DFT results

According to DFT-PBEsol, Ti$_{2}$SiC in P4/mmm, No. 123 (uniaxial strain ε = +1% along [100]) has a N(E) within ~0.2 eV of E$_{F}$ of 0.217 states/eV per atom, a ⟨v$_{F}$⟩ of 3.253 10⁵ m/s, an E$_{strained}$ − E$_{unstrained}$ of 0.823 meV/atom and a uniaxial stress σ (positive in tension) of 2.056 GPa.

According to rev-vdW-DF2, platinum monogermanide in Imm2, No. 44 has a N(E) within ~0.4 eV of E$_{F}$ of 0.456 states/eV per atom and an ω$_{max}$(Γ) of the simulation cell of 260.0 cm-1.

According to DFT (r2SCAN), CaRu2BGe2 in P4/mmm has a cell volume per atom of 15.8 Å³/atom.

According to DFT (r2SCAN), Pb$_{4}$GeTe$_{5}$ in I4/mmm, No. 139 has a formation enthalpy of -0.38 eV per atom.

At the DFT (r2SCAN) level, SrCu$_{2}$O$_{3}$ in Pmmn, No. 59 shows a N(E) within ~0.4 eV of E$_{F}$ of 0.295 states/eV per atom.

According to RPA@r2SCAN, KLi$_{2}$F$_{3}$ in Immm, No. 71 (remark: doubtful: it includes the strain energy of another functional's geometry) has a formation enthalpy of -3.07 eV per atom.

At the DFT (r2SCAN) level, NbMoSi$_{4}$ in C2/m, No. 12 shows a formation enthalpy of -0.44 eV per atom.

According to DFT (r2SCAN), NaYRuH$_{6}$ in F$\bar{4}$3m, No. 216 (remark: without LO-TO splitting) has a maximum zone-center phonon frequency (no LO-TO splitting) of 1892 cm-1.

According to DFT-PBEsol, CuAgZnSiSTe$_{3}$ in P1, No. 1 ((001) in-plane biaxial strain of +1.6%, no out-of-plane cell relaxation) (remark: without LO-TO splitting) has a maximum zone-center phonon frequency (no LO-TO splitting) of 403 cm-1.

According to hybrid DFT (HSE06), TaWNb$_{2}$P$_{4}$ in Fmm2, No. 42 (at the lattice parameters of TaWMo$_{2}$P$_{4}$) has a theoretical bandgap of 0.00 eV.

According to r2SCAN+D3(BJ), Bi$_{2}$Sb$_{2}$S$_{3}$Te$_{3}$ in R$\bar{3}$m, No. 166 (remark: without LO-TO splitting) has a maximum zone-center phonon frequency (no LO-TO splitting) of 244 cm-1.

According to DFT-PBEsol, RbVBr$_{6}$ in C2/m, No. 12 (remark: without LO-TO splitting) has a maximum zone-center phonon frequency (no LO-TO splitting) of 226 cm-1.

At the DFT-PBEsol level, Sc$_{2}$YN$_{3}$ in P2$_{1}$/m, No. 11 shows a theoretical bandgap of 0.00 eV.

According to hybrid DFT (HSE06), rhombohedral aluminum carbide ((11$\bar{2}$0) in-plane biaxial strain of -1.5%) has a theoretical direct gap E$_{g}$,dir of 2.876 eV.

According to hybrid DFT (HSE06), Sb$_{3}$AlN$_{3}$P in P3m1, No. 156 (remark: without LO-TO splitting) has a maximum zone-center phonon frequency (no LO-TO splitting) of 660 cm-1.

At the HISS level, YLuInF$_{7}$ in Amm2, No. 38 (at the lattice parameters of LuScInF$_{7}$) shows a theoretical bandgap of 5.00 eV.

At the DFT (r2SCAN) level, MgZnSi$_{2}$P$_{4}$ in I$\bar{4}$, No. 82 shows a conduction-band effective mass of 0.34 mₑ.

According to hybrid DFT (HSE06), La$_{2}$NiSb in Amm2, No. 38 (at the lattice parameters of Sc$_{2}$NiSb) (remark: without LO-TO splitting) has a maximum zone-center phonon frequency (no LO-TO splitting) of 298 cm-1.

At the DFT-PBEsol level, Ba$_{2}$SeH$_{2}$ in I4/mmm, No. 139 shows a hole effective mass (harmonic mean over directions) of 1.508 mₑ, a Voigt–Reuss–Hill shear modulus of 18.52 GPa, a VRH Young's modulus of 47.79 GPa, a stiffness matrix element C11 of 79.82 GPa and a stiffness matrix element C12 of 15.28 GPa.

According to DFT-PBEsol, Zr$_{5}$Ru in Cmmm, No. 65 (remark: without LO-TO splitting) has a maximum zone-center phonon frequency (no LO-TO splitting) of 210 cm-1.

According to DFT (r2SCAN), IrIn$_{6}$ in P4/mmm, No. 123 ((001) in-plane biaxial strain of -2%) has an out-of-plane strain ε$_{⊥}$ for the (001) orientation of 2.797 %.

At the hybrid DFT (HSE06) level, rock-salt niobium monocarbide in Fm$\bar{3}$m, No. 225 shows a theoretical bandgap of 0.00 eV. Experimentally, it has a band gap of 0 eV (NaCl type, a metal, no gap).

According to TM, B2 CoAl in Pm-3m (+3.6% shear strain between [110] and [001]) has a theoretical bandgap of 0.00 eV. When unstrained CoAl (Pm-3m) is measured, the band gap is 0 eV (metallic, no gap).

At the DFT-PBEsol level, tin sesquioxide in P2$_{1}$/c, No. 14 ((001) in-plane biaxial strain of -2.25%) shows a minimum optical phonon frequency ω$_{min}$ at the Γ point (imaginary modes negative) of 63.24 cm-1, an average ε$_{∞}$ of 6.731 and a static refractive index n(0) averaged over directions of 2.594.